{"compound": "NbS2Te2Zr", "space_group": "P2/m, monoclinic", "system": "isolated sheet, 2L", "method": "LDA", "work function φ [eV]": 5.08}
{"compound": "Si9C", "space_group": "R3m", "system": "(11-20) surface, 7.4 Å film", "method": "PBEsol", "work function φ [eV]": 5.01}
{"compound": "(100) CeCoFeGe2 surface", "space_group": "I-4m2, tetragonal", "system": "slab thickness = 6.0 Å", "method": "PBE", "remark": "doubtful", "work function φ [eV]": 3.79}
{"compound": "LiBi", "space_group": "P4/mmm", "system": "(110) surface, 7.1 Å film", "method": "PBE", "work function φ [eV]": 4.19}
{"compound": "NbSSe", "space_group": "R3m, rhombohedral", "system": "isolated sheet, 3L", "method": "PBE+D3(BJ)", "remark": "doubtful", "work function φ [eV]": 5.64}
{"compound": "YCl", "space_group": "R-3m", "system": "sheet, 2 layers", "method": "PBE+D3(BJ)", "work function φ [eV]": 4.77}
{"compound": "S2Se3Si2Sn2Te3", "system": "isolated sheet", "method": "PBEsol", "remark": "doubtful", "work function φ [eV]": 5.21}
{"compound": "(10-11) tin triphosphide surface", "space_group": "R-3m, rhombohedral", "system": "slab thickness = 10.9 Å", "method": "PBEsol", "work function φ [eV]": 4.43}
{"compound": "(010) ordered TiSi0.5Ge0.5 surface", "space_group": "C2/m, monoclinic", "system": "slab thickness = 5.5 Å", "method": "LDA", "work function φ [eV]": 4.07}
{"compound": "TaWN2", "space_group": "P-6m2", "system": "(11-20) surface, 5.8 Å film", "method": "PBE", "work function φ [eV]": 4.48}
{"compound": "(110) body-centered cubic potassium surface", "system": "slab thickness = 7.5 Å", "method": "r²SCAN", "work function φ [eV]": 2.41, "experiment": "work function = 2.39 eV (single crystal, (110) face)"}
{"compound": "AgBiP2Se6", "system": "neutral antisite Bi on the Se sublattice (Bi_{Se}) (3-fold site) in a sheet, 30-atom host supercell", "method": "PBE", "remark": "doubtful", "work function φ [eV]": 5.13}